According to PBE, A15 InNb3 has a mass per unit volume of 8.700 g/cc, a nearest-neighbor distance averaged over all atoms of 2.736 Å, a cell parameter a of 5.316 Å and a mean bond length at the In site for 12-fold coordination of 2.972 Å. As measured, it has a = 5.303 Å (A15, high-pressure phase).
At the vdW-DF-cx level, CHfNZr (No. 160) shows a N(E) within ~0.4 eV of EF of 0.239 states/eV per atom.
At the PBE level, a (101)-oriented surface of anti-ThCr2Si2-type BiCe2O2 (No. 139) (3.9 Å film) shows a specific surface energy of 0.73 J m-2.
According to HSE06@PBE, wurtzite zinc(II) oxide has a theoretical bandgap of 2.56 eV. Experimentally, it has a band gap of 3.3 eV (298 K).
At the HSE06@PBE level, a (11-20)-oriented surface of CdSeTeZn (No. 156) (6.4 Å film) shows an E_vac − E_VBM of 6.13 eV.
According to PBEsol, PdGa2Al2Ge (R3m) has a N(E) within ~0.4 eV of EF of 0.325 states/eV per atom.
At the r2SCAN level, a neutral Ti(Mg) center (site 2 of 2) in GeMg2O6Ti (No. 146) (40-atom cell) shows a net spin magnetisation per cell of 2 μ_B and a maximum local spin moment of 0.667 μ_B.
At the PBEsol level, a (010)-oriented surface of AlLi4O6Ta (No. 38) (10.3 Å film) shows a theoretical smallest valence-to-conduction band gap at the same k-point of 3.475 eV.